Calculated properties

PBEsol run on antiperovskite CLa3Pb finished: mean linear thermal expansion at 300 K in the full quasi-harmonic approximation by PBEsol = 6.2 10⁻⁶/K, share of the positive part of the expansion at 300 K that modes with a negative Grüneisen parameter cancel, by PBEsol = 11 %
PBEsol run on LaMg2Ni9 [R-3m] finished: mean linear thermal expansion at 300 K in the full quasi-harmonic approximation by PBEsol = 12.1 10⁻⁶/K, share of the positive part of the expansion at 300 K that modes with a negative Grüneisen parameter cancel, by PBEsol = 0.00 %